First-principles data

HSE06 on r2SCAN geometries run on amorphous InGaZnO4 with a low mass density of 4.75 g cm⁻³, O atom (bonded to 1 In and 2 Zn; 3.92 Å from the defect) at interstitial H (charge -1; as a hydroxyl; nearest metals Zn at 2.3 Å, In at 2.6 Å, In at 2.7 Å, In at 2.8 Å and Ga at 2.9 Å) (remark: such values missed their lab check; a learned potential made the glass; metals trap two of the electrons, and in HSE06 such forms are almost never as stable as charge +1; includes a lasting rearrangement of the glass) finished: electric quadrupole coupling constant C_Q of the O-17 nucleus = 5.93 MHz